* Zn4SeS3 in P-43m, bismuth replacing selenium, an ordered alloy: r2SCAN (remark: the spin is unsure) unpaired-electron count n_unp at a net charge of +5 0.0, unpaired-electron count n_unp at a net charge of +3 0.0, unpaired-electron count n_unp at a net charge of +1 2, unpaired-electron count n_unp at a net charge of 0 1, unpaired-electron count n_unp at a net charge of -1 0.0